Calculated properties

formula  space group  system  functional  average distance from Hf to its 16 nearest neighbors [Å]  average distance from Ti to its 16 nearest neighbors [Å]
HfTiWAl2Ga  P2/m  superlattice with a 2 + 2 repeat  DFT-r2SCAN  3.097  3.079